Computed values

compound, system, method, remark, result
amorphous InGaZnO4, "O atom (bonded to 2 In and 2 Ga; 2.66 Å from the defect) at interstitial H (charge -1; as H on metal; nearest metals Ga at 1.8 Å, In at 2.0 Å, Ga at 2.9 Å, In at 2.9 Å and In at 3.0 Å)", r²SCAN, such values missed their lab check; a learned potential made the glass; usually not the lowest form at this charge, ¹⁷O quadrupole coupling C_Q (eQV_zz/h) 3.27 MHz; quadrupole asymmetry parameter η 0.38
"gallium zinc oxide (amorphous, 2 Ga per 1 Zn)", "O atom (bonded to 2 Ga and 1 Zn at 1.83 to 1.98 Å) (the lower in coupling of 2 such), defect-free, quenched sample 2", HSE06 on r2SCAN geometries, such values missed their lab check; a learned potential made the glass, ¹⁷O quadrupole coupling C_Q (eQV_zz/h) 4.78 MHz
amorphous In-Ga-Zn oxide (In:Ga:Zn = 1:1:2), "O atom (neighbours Zn at 1.87 Å (which has 4 O), Zn at 1.92 Å (4 O), In at 2.12 Å (5 O); 3.22 Å from the defect) at an O vacancy (charge +2; the missing O was bonded to 1 In, 1 Ga and 2 Zn; nearest metals Zn at 2.4 Å, Zn at 2.4 Å, Ga at 2.6 Å, Zn at 3.3 Å and Ga at 3.4 Å)", HSE06 on r2SCAN geometries, such values missed their lab check; a learned potential made the glass; includes a lasting rearrangement of the glass, ¹⁷O quadrupole coupling C_Q (eQV_zz/h) -2.58 MHz; quadrupole asymmetry parameter η 0.70
amorphous 1:3:6 indium-gallium-zinc oxide, "O atom (bonded to 1 Ga and 3 Zn; 3.07 Å from the defect) at an O vacancy (charge 0; the missing O was bonded to 1 Ga and 2 Zn; nearest metals Ga at 1.5 Å, Zn at 1.6 Å, Zn at 2.6 Å, Ga at 2.9 Å and Zn at 3.7 Å)", r²SCAN, such values missed their lab check; a learned potential made the glass; includes a lasting rearrangement of the glass, ¹⁷O quadrupole coupling C_Q (eQV_zz/h) 2.99 MHz; quadrupole asymmetry parameter η 0.60
"gallium zinc oxide (amorphous, 5 Ga per 1 Zn)", "O atom (bonded to 1 Ga and 2 Zn; to 1 Ga and 3 Zn without the defect; 3.02 Å from the defect) at an O vacancy holding one H (charge +1; as H on metal; the missing O was bonded to 2 Ga and 2 Zn; nearest metals Ga at 1.9 Å, Zn at 2.0 Å, Zn at 2.3 Å, Ga at 2.4 Å and Ga at 3.2 Å)", LAK on r2SCAN geometries, such values missed their lab check; a learned potential made the glass, ¹⁷O quadrupole coupling C_Q (eQV_zz/h) 4.23 MHz
amorphous 10:1:1 indium-gallium-zinc oxide, "O atom (bonded to 4 In; 3.53 Å from the defect) at interstitial H (charge +1; as a hydroxyl; nearest metals In at 2.5 Å, In at 2.6 Å, In at 2.8 Å, In at 2.9 Å and In at 2.9 Å)", LAK on r2SCAN geometries, "such values missed their lab check; a learned potential made the glass; the structure isn't a minimum in HSE06; includes a lasting rearrangement of the glass; the sign means little, as η is near 1", ¹⁷O quadrupole coupling C_Q (eQV_zz/h) 2.33 MHz
amorphous 1:3:2 indium-gallium-zinc oxide, "O atom (bonded to 3 Ga at 1.87 to 1.89 Å), defect-free, quenched sample 2", LAK on r2SCAN geometries, such values missed their lab check; a learned potential made the glass, ¹⁷O quadrupole coupling C_Q (eQV_zz/h) 5.72 MHz